According to r2SCAN on HSE06 geometries, Sc on Hf's site next to Y on Hf's site in monoclinic HfO2 [P21/c] (charge -1, spin 1/2, about C1 symmetry, nucleus: Sc with 7 O at 2.06 to 2.26 Å, part of the defect, 2.15 Å from the atom with the most spin) (remark: not checked against measurements; this charge is never the stable one) has a nuclear quadrupole coupling constant of ⁴⁵Sc of 6.94 MHz. At the HSE level, the (Sc(Al) + Ti(Al)) complex in aluminum nitride (charge -1, spin 1, about Cs symmetry, nucleus: Sc with 4 N at 2.05 to 2.09 Å, part of the defect, 2.85 Å from the atom with the most spin) (remark: not checked against measurements) shows a nuclear quadrupole coupling constant of ⁴⁵Sc of 8.90 MHz and an asymmetry parameter of the electric-field-gradient (EFG) tensor of 0.53.